NbO2 [I41/a] (-1.6% uniaxial strain along [001]) was studied in r2SCAN, where its mean ε$_{trans}$ equals 0.548 %. Within PBEsol, BAl$_{2}$N$_{3}$ [P3m1] (at a pressure of 12 GPa) is found to have an atomic volume of 9 Å³ per atom. Within PET-MAD-S 1.6 (machine-learned potential), Hg$_{5}$Se$_{4}$Te [I$\bar{4}$m2] is found to have an elastic tensor component C$_{44}$ of 19.62 GPa, a Poisson's ratio from the Hill-averaged bulk and shear moduli of 0.371, a v$_{L}$ (polycrystal) of 2.798 km/s, a transverse wave speed c$_{T}$ in a polycrystalline solid of 1.269 km/s and a Debye temperature derived from elastic moduli of 135.7 K. Within PBE, zinc-blende BiGa [F$\bar{4}$3m] is found to have an average DOS within approximately ±0.2 eV of the Fermi level of 0.126 states/eV per atom. Zr$_{2}$SrBaO$_{6}$ [I$\bar{4}$2m] was studied in r2SCAN, where its conduction-band effective mass equals 0.71 m₀. Within revPBE, IrPdGeSi [Pm] (-1.2% biaxial strain in the (100) plane) is found to have a theoretical bandgap of 0.0 eV. An isolated sheet of Bi$_{2}$Se$_{3}$ was studied in HSE06, where its theoretical min. direct gap equals 1.798 eV. Ge$_{3}$Si$_{3}$N$_{8}$ [R3] ([0001] axis strained uniaxially by -0.75%) was studied in PBE0@PBE, where its theoretical min. direct gap equals 5.170 eV. Within PBE, NiCo$_{3}$LaB [P6/mmm] is found to have a ΔH$_{f}$ of -0.2 eV/atom. Within PET-OMat-S (machine-learned potential), CoFe$_{2}$MnB$_{2}$ [Cm] (remark: without LO-TO splitting) is found to have a top zone-centre optical mode of 560 cm⁻¹. TaVCN [P3m1] was studied in PBE, where its average DOS within approximately ±0.2 eV of the Fermi level equals 0.656 states/eV per atom and its avg. Fermi velocity v$_{F}$ equals 2.900 10⁵ m/s. GeSiC$_{2}$ [P$\bar{6}$m2] was studied in r2SCAN+rVV10, where its atomic volume equals 15 Å³ per atom. A sheet of SnSSe was studied in r2SCAN, where its theoretical bandgap equals 1.3 eV. PbGe$_{7}$ [P3m1] was studied in GFN1-xTB (tight binding), where its atomic volume equals 26 Å³ per atom. Within PET-OMAD-S (machine-learned potential), Ge4Si3C [Pm] is found to have a ΔH$_{f}$ of 0.3 eV/atom. GeSi$_{3}$O$_{8}$ [C2] (+1.2% (001) biaxial strain) was studied in PET-OMAD-S (machine-learned potential), where its strain energy per atom equals 0.653 meV per atom and its average in-plane stress (tensile positive) equals 0.578 GPa.